Simulation summary

NbMn2 (P63/mmc) by HSE06 → density of states within about 0.4 eV of the Fermi level 0.864 states/eV per atom
Ta-Ni-Ga compound TaNi2Ga (Fm-3m, no. 225), (110)-oriented surface, 4.2 Å film by r2SCAN+rVV10 → density of states within about 0.2 eV of the Fermi level 0.521 states/eV per atom
Pd-Au-Sn compound Pd4AuSn (C2/m, no. 12) by r2SCAN-L → density of states within about 0.2 eV of the Fermi level 0.399 states/eV per atom
IrBiSb (iridium bismuth antimonide) (P2_1/c, no. 14), (100)-oriented surface, 6.1 Å film by PBEsol → work function 4.19 eV
Ti-Co-Ir compound Ti4CoIr3 (Cmmm, no. 65) by r2SCAN → calculated band gap 0.00 eV
Sn2Be2P3As (C2, no. 5), Si_Sn defect, 1 in 12 by PET-OMAD-S (machine-learned potential) → substitution energy -0.32 eV
Mg-Pd-Sn compound Mg2Pd3Sn (P-3m1, no. 164), (10-10)-oriented surface, 3.9 Å film by PBEsol → calculated band gap 0.00 eV
KTi2F7 (potassium titanium fluoride) (Cmmm, no. 65), neutral V_F defect (site 1 of 3), 30-atom cell, from the pure elements by LDA (remark: doubtful: it includes the strain energy of another functional's geometry) → defect formation energy 6.07 eV